{"formula": "Cu", "sg": "Fm-3m", "case": "randomly distributed H interstitials, 2.9 per 100 lattice sites, atoms at rest, averaged over directions", "xc": "r2SCAN + Kubo-Greenwood on PBEsol geometries", "remark": "not checked against measurements", "residual resistivity [μΩ cm]": 3.9, "residual resistivity per defect concentration [μΩ cm per % of sites]": 1.4}
{"formula": "AlRu", "sg": "Pm-3m", "case": "vacancies created by randomly removing Ru atoms, 6.1 per 100 lattice sites, or 12% of the Ru sites, atoms at rest, averaged over directions", "xc": "PBEsol + Kubo-Greenwood", "remark": "not checked against measurements", "residual resistivity [μΩ cm]": 41.8, "residual resistivity per defect concentration [μΩ cm per % of sites]": 6.8}
{"formula": "Al3Ti", "sg": "I4/mmm", "case": "random substitution of titanium by aluminum, D022 structure, 3.1 per 100 lattice sites, or 12% of the Ti sites, atoms at rest, averaged over directions", "xc": "LDA + Kubo-Greenwood on PBEsol geometries", "remark": "not checked against measurements", "residual resistivity [μΩ cm]": 82.8, "residual resistivity per defect concentration [μΩ cm per % of sites]": 26}
{"formula": "NTa", "sg": "Fm-3m", "case": "vacancies created by randomly removing N atoms, 12.0 per 100 lattice sites, or 24% of the N sites, atoms at rest, averaged over directions", "xc": "LDA + Kubo-Greenwood on PBEsol geometries", "remark": "not checked against measurements; the perfect host distorts too; part may come from the host's own distortion", "residual resistivity [μΩ cm]": 144, "residual resistivity per defect concentration [μΩ cm per % of sites]": 12}
{"formula": "AlTi", "sg": "P4/mmm", "case": "random substitution of titanium by aluminum, 2.9 per 100 lattice sites, or 6% of the Ti sites, atoms at rest, averaged over directions", "xc": "PBEsol + Kubo-Greenwood", "remark": "not checked against measurements", "residual resistivity [μΩ cm]": 41.8, "residual resistivity per defect concentration [μΩ cm per % of sites]": 14}
{"formula": "amorphous phase of ZrSi", "case": "melt-quenched, atoms at rest", "xc": "PBEsol + Kubo-Greenwood", "remark": "the same calculation in r2SCAN missed its lab check on glasses; a learned potential made the glass", "residual resistivity [μΩ cm]": 199}
{"formula": "PtSi", "sg": "Pnma", "case": "random substitution of platinum by silicon, 3.0 per 100 lattice sites, or 6% of the Pt sites, atoms at rest, averaged over directions", "xc": "LDA + Kubo-Greenwood on PBEsol geometries", "remark": "not checked against measurements; the perfect host distorts too; part may come from the host's own distortion; many defects may have changed form on relaxing", "residual resistivity [μΩ cm]": 99.4, "residual resistivity per defect concentration [μΩ cm per % of sites]": 33}
{"formula": "NTi", "sg": "Fm-3m", "case": "vacancies created by randomly removing Ti atoms, 5.8 per 100 lattice sites, or 12% of the Ti sites, atoms at rest, averaged over directions", "xc": "PBEsol + Kubo-Greenwood", "remark": "not checked against measurements", "residual resistivity [μΩ cm]": 62.1, "residual resistivity per defect concentration [μΩ cm per % of sites]": 11}
{"formula": "amorphous phase of Ru30Al45O25", "case": "melt-quenched, atoms at rest", "xc": "r2SCAN + Kubo-Greenwood on PBEsol geometries", "remark": "this method missed its lab check on glasses; the true value may be far higher, owing to localization; its elements have begun to separate, so it may depend on the cell's size; a learned potential made the glass", "residual resistivity [μΩ cm]": 435}
{"formula": "NZr", "sg": "Fm-3m", "case": "random substitution of nitrogen by chlorine, 2.9 per 100 lattice sites, or 6% of the N sites, atoms at rest, averaged over directions", "xc": "PBEsol + Kubo-Greenwood", "remark": "not checked against measurements", "residual resistivity [μΩ cm]": 16.7, "residual resistivity per defect concentration [μΩ cm per % of sites]": 5.8}
{"formula": "RhSi", "sg": "Pnma", "case": "random substitution of rhodium by silicon, 6.0 per 100 lattice sites, or 12% of the Rh sites, atoms at rest, averaged over directions", "xc": "PBEsol + Kubo-Greenwood", "remark": "not checked against measurements; the host has few or slow carriers, so it may be off severalfold; a cell changed shape, which a film might not allow", "residual resistivity [μΩ cm]": 227, "residual resistivity per defect concentration [μΩ cm per % of sites]": 38}
{"formula": "Si2Ta", "sg": "P6_222", "case": "vacancies created by randomly removing Si atoms, 5.8 per 100 lattice sites, or 9% of the Si sites, atoms at rest, averaged over directions", "xc": "PBEsol + Kubo-Greenwood", "remark": "not checked against measurements", "residual resistivity [μΩ cm]": 164, "residual resistivity per defect concentration [μΩ cm per % of sites]": 28}
{"formula": "Ti", "sg": "P6_3/mmc", "case": "randomly distributed N interstitials, 12.0 per 100 lattice sites, atoms at rest, averaged over directions", "xc": "PBEsol + Kubo-Greenwood", "remark": "not checked against measurements", "residual resistivity [μΩ cm]": 113, "residual resistivity per defect concentration [μΩ cm per % of sites]": 9.4}
{"formula": "Ta", "sg": "Im-3m", "case": "randomly distributed N interstitials, 6.0 per 100 lattice sites, atoms at rest, averaged over directions", "xc": "r2SCAN + Kubo-Greenwood on PBEsol geometries", "remark": "not checked against measurements", "residual resistivity [μΩ cm]": 29.1, "residual resistivity per defect concentration [μΩ cm per % of sites]": 4.9}
{"formula": "IrSi", "sg": "Pnma", "case": "randomly distributed O interstitials, 12.0 per 100 lattice sites, atoms at rest, averaged over directions", "xc": "PBEsol + Kubo-Greenwood", "remark": "not checked against measurements; the true value may be far higher, owing to localization; part may come from the host's own distortion; a cell changed shape, which a film might not allow", "residual resistivity [μΩ cm]": 422, "residual resistivity per defect concentration [μΩ cm per % of sites]": 35}
{"formula": "Ni2Al3", "sg": "P-3m1", "case": "antisite disorder, long-range order parameter 0.90, where 1 is ordered and 0 random, atoms at rest, averaged over directions", "xc": "PBEsol + Kubo-Greenwood", "remark": "not checked against measurements", "residual resistivity [μΩ cm]": 39.5}
{"formula": "Ta2N", "sg": "P-3m1", "case": "randomly placed H atoms on N sites, 3.0 per 100 lattice sites, or 9% of the N sites, atoms at rest, averaged over directions", "xc": "LDA + Kubo-Greenwood on PBEsol geometries", "remark": "not checked against measurements", "residual resistivity [μΩ cm]": 38.7, "residual resistivity per defect concentration [μΩ cm per % of sites]": 13}
{"formula": "AlNi", "sg": "Pm-3m", "case": "randomly distributed C interstitials, 11.8 per 100 lattice sites, begun on the site that a DFT search chose, atoms at rest, averaged over directions", "xc": "LDA + Kubo-Greenwood on PBEsol geometries", "remark": "not checked against measurements; the interstitials may not be on their most stable site; another site could change it twofold or more; many interstitials left their starting site; the lattice partly rebuilt itself on relaxing; a cell changed shape, which a film might not allow; not fully relaxed", "residual resistivity [μΩ cm]": 134, "residual resistivity per defect concentration [μΩ cm per % of sites]": 11}
{"formula": "NiSi", "sg": "Pnma", "case": "random substitution of silicon by boron, 3.1 per 100 lattice sites, or 6% of the Si sites, atoms at rest, averaged over directions", "xc": "PBEsol + Kubo-Greenwood", "remark": "not checked against measurements; the extrapolation to zero broadening is over 20% unsure", "residual resistivity [μΩ cm]": 10.6, "residual resistivity per defect concentration [μΩ cm per % of sites]": 3.4}
{"formula": "Al5W", "sg": "P6_322", "case": "random substitution of aluminum by tungsten, 6.2 per 100 lattice sites, or 8% of the Al sites, atoms at rest, averaged over directions", "xc": "r2SCAN + Kubo-Greenwood on PBEsol geometries", "remark": "not checked against measurements", "residual resistivity [μΩ cm]": 241, "residual resistivity per defect concentration [μΩ cm per % of sites]": 39}
{"formula": "AlRh", "sg": "Pm-3m", "case": "random substitution of aluminum by copper, 2.8 per 100 lattice sites, or 6% of the Al sites, atoms at rest, averaged over directions", "xc": "LDA + Kubo-Greenwood on PBEsol geometries", "remark": "not checked against measurements; the extrapolation to zero broadening is over 20% unsure", "residual resistivity [μΩ cm]": 14.3, "residual resistivity per defect concentration [μΩ cm per % of sites]": 5.1}
{"formula": "Rh2Si", "sg": "Pnma", "case": "vacancies created by randomly removing Si atoms, 6.2 per 100 lattice sites, or 19% of the Si sites, atoms at rest, averaged over directions", "xc": "LDA + Kubo-Greenwood on PBEsol geometries", "remark": "not checked against measurements; may be somewhat high, as the method gives the perfect crystal a resistivity too; the perfect host distorts too", "residual resistivity [μΩ cm]": 85.5, "residual resistivity per defect concentration [μΩ cm per % of sites]": 14}
{"formula": "Si2V", "sg": "P6_222", "case": "random substitution of vanadium by silicon, 12.2 per 100 lattice sites, or 37% of the V sites, atoms at rest, averaged over directions", "xc": "r2SCAN + Kubo-Greenwood on PBEsol geometries", "remark": "not checked against measurements; the host has few or slow carriers, so it may be off severalfold; the lattice partly rebuilt itself on relaxing; not fully relaxed", "residual resistivity [μΩ cm]": 185, "residual resistivity per defect concentration [μΩ cm per % of sites]": 15}
{"formula": "CoSi", "sg": "P213", "case": "randomly placed Si atoms on Co sites, 12.0 per 100 lattice sites, or 24% of the Co sites, atoms at rest, averaged over directions", "xc": "PBEsol + Kubo-Greenwood", "remark": "not checked against measurements; the lattice partly rebuilt itself on relaxing; a cell changed shape, which a film might not allow; not fully relaxed", "residual resistivity [μΩ cm]": 252, "residual resistivity per defect concentration [μΩ cm per % of sites]": 21}